DFT results

Crystal	Space group	Case	Theory	Work function [eV]
HfPdAgIn	F-43m	(110) surface, 9.3 Å film	r²SCAN+rVV10	4.5